[ωB97X-D3(BJ)] gaseous SnH3(OH)⁻, doublet, anion of: trihydrido(hydroxo)tin (remark: the ion is at best metastable): net atomic charge of tin in the Hirshfeld scheme = -0.05 e, lowest Hirshfeld charge on a terminal H atom bonded to the central Sn = -0.20 e, Hirshfeld charge of the most positive terminal H attached to the central Sn = -0.16 e, Hirshfeld charge of the hydroxo ligand = -0.42 e, Hirshfeld spin population on the Sn atom = 0.58, minimum Hirshfeld Nα − Nβ for one terminal H on the central Sn = 0.01
[ωB97X-D3(BJ)] gaseous SnFI3⁻, doublet, anion of: fluorotriiodotin: net atomic charge of tin in the Hirshfeld scheme = 0.28 e, net atomic charge of fluorine in the Hirshfeld scheme = -0.34 e, partial charge per I atom (Hirshfeld) = -0.31 e, Hirshfeld spin population on the Sn atom = 0.27, Hirshfeld spin population on the F atom = 0.01, minimum Hirshfeld spin population on any I atom = 0.23
[ωB97X-D3(BJ)] gaseous SnCl4(PH3)⁺, doublet, in loosely held pieces, cation of: tetrachloro(phosphine)tin (remark: DFT may falsely share the charge between the ion's pieces): net atomic charge of tin in the Hirshfeld scheme = 0.61 e, min. signed Hirshfeld charge on one Cl atom = -0.09 e, most positive Hirshfeld charge on a single Cl atom = -0.03 e, Hirshfeld spin population on the Sn atom = 0.01, minimum Hirshfeld spin population on any Cl atom = 0.00, maximum Hirshfeld Nα − Nβ on one Cl atom = 0.23
[ωB97X-D3(BJ)] gaseous SnH3(iPr), name: trihydrido(isopropyl)tin: net atomic charge of tin in the Hirshfeld scheme = 0.36 e, Hirshfeld charge per terminal H on the central Sn atom = -0.10 e, Hirshfeld charge on the isopropyl group = -0.07 e